Task: estimate the MACE-MPA-0 (machine-learned potential) result for Ba₂Pd₃ (R-3m, No. 166).
Answer: formation enthalpy -0.4 eV/atom

Q: What does PET-OMat-S (machine-learned potential) give for A15 Cr3Ru (Pm-3n)?
A: The compression modulus is 232 GPa.

Task: estimate the HSE06 result for Al₈Ni₃Rh₃Ru₂ (P4/mmm, No. 123) (P4/mmm ordering, 83% unlike pairs).
Answer: calculated energy band gap 0.0 eV

Q: What does r2SCAN give for Fe₃Ni₂PtRh₂ (Cm, No. 8)?
A: The average nearest-neighbor distance at the 12-coordinate Fe site is 2.626 Å.